Simulation summary

The etch step *HfF4 + HCl(g) → *HfF4-Cl + H (on 1 O) (HCl splitting its H-Cl bond) on fluorinated m-HfO2(-111) with 18.3 F/nm² (initial bond lengths at one Hf site: Hf–O 1.96, 1.98, 2.22 Å, Hf–F 2.01, 2.05, 2.14, 2.34 Å, cell area 1.31 nm²) was studied in transition-state theory on RPBE//r2SCAN+rVV10 (remark: not checked against measurements; the surface is metastable, as it has a lower form), where its base-10 logarithm of the forward rate per unoccupied site in s⁻¹, from the gas at 1 Torr, 25 °C equals -29.6, its base-10 logarithm of the forward rate per unoccupied site in s⁻¹, from the gas at 1 Torr, 250 °C equals -16.0 and its base-10 logarithm of the forward rate per unoccupied site in s⁻¹, from the gas at 1 Torr, 600 °C equals -8.6.

Within r2SCAN ΔSCF on r2SCAN+rVV10 geometries, a surface O atom (bonded to H and Ga, and to Si of the adsorbate; donating an H bond to O; 0.2 Å above the adsorbate-free surface's top heavy atom) beside intact adsorbed trisilylamine on amorphous InGaZnO4 with 6.9 OH groups/nm² (0.86 nm⁻² coverage) (remark: its lab check passed, but had no case like this; one small patch, and a learned potential made the glass; the surface is metastable, as it has a lower form; at best metastable, as a reacted form is lower) is found to have an O 1s BE (vs. E_vac of the adsorbate-free surface, one-point calibration to experiment) of 536.91 eV, a XPS chemical shift of O 1s from the substrate component of 2.36 eV, an initial-state term of ΔEB(O 1s) relative to the substrate line of 1.06 eV and a final-state component of the O 1s CLS (referenced to the substrate line) of 1.30 eV.

Within PBEsol ΔSCF on r2SCAN+rVV10 geometries, a surface O atom (bonded to 3 Mo, and to Hf of the adsorbate; 0.1 Å above the adsorbate-free surface's top heavy atom; one of 2 alike) beside reacted Hf(NMe2)4 (split into C6H18HfN3 (on Mo and O) and C2H6N (on Mo)) on 0.5 ML O(3-fold hollow)/Mo(110)-(2×1) (0.89 nm⁻² coverage) (remark: its lab check passed, but had no case like this; other products may be lower) is found to have an O 1s core-electron binding energy (CEBE) from EF on a scale anchored to one measured line of 531.00 eV.

Within r2SCAN, Ru diffusion by exchange with a vacancy in Nb2N (space group P-31m) (Nb-substitutional, in a pair with V_Nb, rich limits at Δμi = 0 or zero vacancy formation energy, whichever is reached first, without other compounds) (remark: this method missed its lab check; a structure wasn't relaxed in its final electronic state; diffusion in real samples may be far faster) is found to have a Q with thermal equilibrium vacancies (Nb-rich limit) of 5.30 eV and a Q with thermal equilibrium vacancies (N-rich limit) of 3.72 eV.

one H trapped in an O vacancy in amorphous Ga2O3 (q = +1, H–Ga = 1.65 and 2.10 Å, nearest O at 2.48 Å from H) was studied in r2SCAN (remark: a learned potential made the glass; this method's wavenumbers just missed their lab check), where its largest harmonic wavenumber of the hydrogen vibrations equals 1506 cm⁻¹ and its net Bader charge of H equals -0.48 e.

Within PBE0-D3(BJ)/SMD//B3LYP-D4 with no outer waters, the conversion of singlet octahedral [SnCl3(OH)(H2O)2] to singlet trigonal bipyramidal [SnCl3(OH)(H2O)] in aqueous solution (equation balanced using liquid H2O) (remark: not checked against measurements) is found to have a standard free energy change ΔG° at 25 °C of 14.6 kJ mol⁻¹.

Within PBEsol + Landauer transport, the asymmetric 22.6° grain boundary (13 -11 3)/(7 13 -9) (Σ13) in L12 Al3Sc (remark: the same calculation in r2SCAN missed its lab check on pure metals' clean boundaries; a form of nearly equal energy has another resistance) is found to have a resistance–area product (RA) of 1.50 fΩ m², an average electron reflection coefficient, incident from the (13 -11 3) grain of 46.4 %, an average electron reflection coefficient, incident from the (7 13 -9) grain of 45.1 % and a Landauer conductance per unit area of 0.3051 ×10¹⁵ S/m².

An N atom (in AlClH2N; bonded to 2 H and Al; accepting 2 H bonds from N, donating an H bond to N) of the adsorbed product of the step N-AlMeCl* + NH3 → N-AlCl(NH2)* + CH4 (earlier: AlMe2Cl monomer binds at N-H and loses Me as CH4) on AlN(10-10), with one NH2 on each top Al and one H on each top N (coverage 1.08 per nm²) was studied in HSE06 ΔSCF on r2SCAN+rVV10 geometries (remark: its lab check passed, but had no case like this; the product may have lower forms), where its N 1s BE (vs. E_vac of the adsorbate-free surface, one-point calibration to experiment) equals 401.87 eV and its XPS chemical shift of N 1s from the substrate component equals 0.93 eV.

Within r2SCAN-D4/SMD//B3LYP-D4 with 12 explicit outer waters, the solution-phase equilibrium CH2N5⁻ + [Sn(H2O)5]²⁺ ⇌ [Sn(CH3N5)(OH)(H2O)2]⁺ + 2 H2O (solvent: water) (ligand, in any protonation state: 5-aminotetrazolate) (remark: the same calculation in ωB97M-V/SMD missed its lab check; the method's mean absolute error on like measurements is 1.9 log units) is found to have a lg K for complex formation at 25 °C of 0.7.

Within ωB97X-D3(BJ), gaseous PFCl2⁺ (doublet, cation of: dichlorofluorophosphine) is found to have a zero-point vibrational energy of 0.192 eV.

Within rev-vdW-DF2, H loss from adsorbed C2H2 to give CHC* and H* on the Ni/Si termination of NiSi(111) in the presence of preadsorbed Si (13.0 atoms nm⁻²) (periodic surface cell of 1.16 square nanometres) (remark: not checked against measurements) is found to have a reaction energy at infinite separation of the adsorbed species of 0.57 eV.

A Ga atom (bonded to 4 O at 1.83 to 1.86 Å) (the lower in coupling of 2 such) in amorphous In-Ga-Zn-O (In:Ga:Zn = 1:3:2) (non-defective cell, melt-quench realization 2) was studied in LAK on r2SCAN geometries (remark: such values missed their lab check; a learned potential made the glass), where its nuclear quadrupole coupling constant C_Q of ⁷¹Ga equals -6.6 MHz.

Within PBEsol on HSE06 geometries, Al on Si's site next to interstitial H in Si2N2O (space group Cmc21) (charge -1, spin 1/2, about C1 symmetry, nucleus: Si with 1 O at 1.62 Å and 3 N at 1.71 to 1.73 Å, 2.89 Å from the atom with the most spin) (remark: this charge is never the stable one; the isotropic part lacks core polarization) is found to have a ²⁹Si a_iso of -0.73 MHz and an A_dip(²⁹Si) (A∥ = A_iso + 2A_dip) of -0.54 MHz.

One H2 molecule in OSG network (SiCOH) of composition Si30C10O55H30 with a third as many CH3 groups as silicon atoms (energetically preferred site in one glass model, centered 2.82 Å from the nearest atom of the unperturbed network, closest approach H–H at 2.76 Å) was studied in PBE0-D3(BJ) on r2SCAN+rVV10 geometries (remark: not checked against measurements; the glass is a bond-switching model), where its insertion energy (from the gas phase, negative when bound) equals -0.15 eV.

a free-standing (110) film of 8 cation layers cut from polar orthorhombic (Pca21) Hf0.5Zr0.5O2 (polar axis c, Hf and Zr in alternate planes, with 1 HCl taken up on each face per 37 Å² cell) was studied in r2SCAN+rVV10 (remark: not checked against measurements), where its cation layer 1–2 spacing change vs. bulk (layer 1 at surface, avg. of both sides) equals -7.8 %, its cation layer 2–3 spacing change vs. bulk (layer 1 at surface, avg. of both sides) equals 3.3 %, its cation layer 3–4 spacing change vs. bulk (layer 1 at surface, avg. of both sides) equals -1.9 % and its cation layer 4–5 spacing change vs. bulk (layer 1 at surface, avg. of both sides) equals 1.1 %.

An interstitial Cl atom (Cl_{i}) in α-Al2O3 (most stable configuration on the diffusion path) was studied in r2SCAN (remark: a rival form or path lies close; not checked against measurements), where its defect relaxation volume in charge state +1 at EF = E_VBM equals 21.7 Å3 and its relaxation volume for q = +1, EF at the CBM equals 29.7 Å3.

The etch step (*Si)2(*SiCl)SiCl + CF2(g) → (*Si)2SiCl-CF2-*SiCl (CF2 inserting into the Si-Si dimer bond) on Cl/Si(100)-(2×1) with Cl-Si-Si-Cl dimers (lateral cell size: 1.18 nm²) was studied in r2SCAN+rVV10 (remark: its k-points omit Γ, so the gap may be too wide), where its vacuum-aligned HOMO level of the starting slab equals -6.21 eV, its LUMO level of the slab before the etch step (E_vac = 0) equals -4.71 eV, its highest occupied eigenvalue of the reacted slab, referenced to the vacuum level, with no gas-phase products present equals -6.36 eV and its vacuum-aligned lowest unoccupied level of the product slab, free of gaseous products equals -4.78 eV.

C trapped at a vacancy of Os in OsAl (space group Pm-3m) (C next to 2 Al and 3 Os) was studied in r2SCAN, where its C Bader charge equals -1.48 e and its C Bader volume equals 10.8 Å3.

Within PBEsol, B hopping between interstitial positions in hcp Ru (space group P63/mmc) (path: the lowest for long-range travel along one line) (remark: this method missed its lab check) is found to have a lowest principal value of the migration dipole tensor, P_saddle − ⟨P_ground⟩ with the ground state averaged over its orientations (positive when it dilates the lattice) of -13.4 eV, a middle eigenvalue of ΔP = P_saddle − ⟨P_ground state⟩, with ⟨ ⟩ the average over orientations (positive for lattice expansion) of 11.8 eV and a maximum eigenvalue of the elastic dipole difference P_saddle − ⟨Pgs⟩, with ⟨ ⟩ the average over orientations (positive = expansive) of 11.8 eV.

Within HSE06, oxygen vacancy (V_O) in the vicinity of the Al2O3/Ge(001) interface (defect 3.5 Å deep in amorphous Al2O3 from its interface (no. 1) with the top surface of (001)-oriented Ge, at a site bound to 3 Al) (remark: one site in one model; this method missed its lab check) is found to have an isotropic 27Al hyperfine parameter at the most spin-polarized atom in charge state +1 of 374.2 MHz.

the reaction Ti(N(CH3)2)2(NH3)Cl* → Ti(N(CH3)2)2(NH2)Cl* + H* on N/Ti-terminated TiN(100) was studied in r2SCAN+rVV10//rev-vdW-DF2 (remark: this method puts whole depositions too far uphill), where its reaction energy at infinite separation of the adsorbed species equals -0.77 eV.

the aqueous equilibrium HP2O7³⁻ ⇌ P2O7⁴⁻ + H⁺ (ligand, in any protonation state: pyrophosphate) was studied in PBE0-D3(BJ)/SMD//B3LYP-D4 with 12 explicit outer waters (remark: the method's mean absolute error on like measurements is 1.6 log units), where its −log₁₀ Ka (T = 25 °C) equals 8.7.

Within r2SCAN+rVV10, a ferroelectric o-phase (Pca21) ZrO2 (001) layer between two grounded Nb (110) contacts (8 cation planes thick, bcc Nb strained to fit the film, abrupt single-domain model, polarization counted from cubic fluorite, at the interface that the polarization points away from) (remark: not checked against measurements) is found to have a d_int (last cation plane of the film to first plane of the electrode) of 2.86 Å, an electrode rumpling (first atomic layer) of 0.19 Å, a QTAIM charge per unit area on the closer half of the electrode of 4.56 e/nm², an average Bader charge of the film's outermost O atoms of -1.36 e and a largest outward offset of the film's O from its terminal cation layer of 1.60 Å.

Within HSE06 on r2SCAN+rVV10 geometries, antipolar o-ZrO2 (Pbca) with 6.25% of cation sites occupied by Lu and 6.25% by Ta (no applied stress, one SQS realization with cell contents Zr28Lu2Ta2O64) (remark: not checked against measurements) is found to have a relative energy with respect to the ferroelectric Pca2_1 phase of -7.8 meV per formula unit.